| crystal | space group | method | remark | result |
|---|---|---|---|---|
| RaCa2Y6O12 | P-6 | r²SCAN shifted to the HSE06 gap | - | refractive index at 589 nm (across c) 1.95; refractive index at 589 nm (along c) 1.98 |
| NbTa$_{4}$Ti$_{2}$ | P$\bar{1}$ | r²SCAN | - | absorption of a small sphere in water (400 to 700 nm) 17 μm²/μm³; absorption of a small sphere in water (700 to 1350 nm) 4.0 μm²/μm³ |
| La$_{5}$TeS$_{4}$ | Immm | r²SCAN+rVV10 | - | wavelength (dip in reflectance) 400 nm; reflectance (dip in reflectance) 10 % |
| C24H20AlCl4P | I-4, tetragonal | r²SCAN+rVV10 | - | electron density of states mass 8.5 m_e; effective density of conduction states at 300 K 6.2e+20 per cm³; distance to the next conduction band 0.31 eV; hole mass 8.3 m_e; hole density of states mass 9.8 m_e; effective density of valence states at 300 K 7.7e+20 per cm³ |
| Sn$_{2}$La$_{4}$O | I4/mmm | r²SCAN | - | log moment slope with log volume 0.96; hydrostatic bulk modulus 61.4 GPa |
| YAgK$_{2}$Br$_{6}$ | P2$_{1}$/c | r²SCAN+rVV10 | - | energy of formation -1.76 eV per atom |
| Rb2KV2F7 | #139 | r²SCAN+U | - | calculated band gap 2.51 eV |
| TiZnGa2 | P4/mmm | r²SCAN | metallic, and in good metals electrons carry most of the heat | electronic thermal conductivity by Wiedemann Franz at 300 K 94 W/(m K); bulk over shear modulus 1.52; longitudinal sound speed 5.59 km/s; transverse sound speed 3.31 km/s; mean sound speed 3.67 km/s; Debye temperature 444 K; minimum lattice thermal conductivity 1.1 W/(m K) |
| InNi$_{4}$Tm | F$\bar{4}$3m | r²SCAN | - | interband ε2 (0.5 eV) 121; interband ε2 (0.75 eV) 57; interband ε2 (1 eV) 53; interband ε2 (1.25 eV) 37; interband ε2 (1.5 eV) 29; interband ε2 (2 eV) 11 |
| Sn$_{4}$Pd$_{2}$CaSr | Amm2 | r²SCAN | - | resistivity times mean free path along worst axis 20.8 ×10⁻¹⁶ Ω m² |
| PdBa$_{2}$ | Pnnm | r²SCAN | - | electrons per atom (filled shells, Ba 5p) 6.0; band centre from the Fermi level (filled shells, Ba 5p) -14.25 eV; electrons per atom (filled shells, Pd 4d) 9.7; band centre from the Fermi level (filled shells, Pd 4d) -2.84 eV |
| CrBeNaSe$_{3}$ | Cmcm | r²SCAN | - | hole mass (along c) 0.39 m_e; hole mass (along a) 0.51 m_e; hole mass (along b) 7.5 m_e |
| Sn$_{2}$RuY | Cmcm | r²SCAN | - | absorption of a small sphere in water (400 to 700 nm) 13 μm²/μm³; absorption of a small sphere in water (700 to 1350 nm) 5.6 μm²/μm³ |
| CaLaCu2 | P21/m | r²SCAN | - | interband ε2 (3 eV) 7.2; interband ε2 (5 eV) 4.4 |
| AgPdCaSr | Amm2 | r²SCAN | - | bulk modulus 41 GPa |
| KNaPo5 | Cm | r²SCAN+rVV10 | - | field gradient Vzz (K) 0.59 ×10²¹ V/m²; field gradient's asymmetry (K) 0.91; quadrupole coupling size (K) 0.865 MHz; highest NQR line (K) 0.489 MHz; field gradient Vzz (Na) 0.30 ×10²¹ V/m²; field gradient's asymmetry (Na) 0.62 |